* Cs3Zn4Sb5O18 [P321], element: Cs: r2SCAN+rVV10, harmonic root-mean-square displacement of Cs along one axis at 298 K by r2SCAN 0.181 Å